| Formula | Symmetry | Theory | Result |
|---|---|---|---|
| LiAlTe2 | I-42d | DD-r2SCANH with spin-orbit coupling | DD-r2SCANH minimum direct gap minus fundamental gap 0.00 eV |
| LaSiH | Cmcm | r2SCAN+rVV10 | formation energy from the elements -0.8 eV atom⁻¹ |